Simulation summary

Sr on Hf's site next to a vacancy of O in monoclinic HfO2 in P21/c (charge +1, spin 1/2, on the O site with 3 Hf at a mean 2.08 Å, about C1 symmetry, nucleus: Hf with 7 O at 2.04 to 2.26 Å, 2.21 Å from the atom with the most spin) was studied in PBEsol on HSE06 geometries (remark: this charge is never the stable one; the isotropic part lacks core polarization), where its ¹⁷⁷Hf Fermi contact hyperfine interaction equals -9.96 MHz and its dipolar ¹⁷⁷Hf hyperfine coupling constant T (A∥ = a_iso + 2T) equals 0.27 MHz.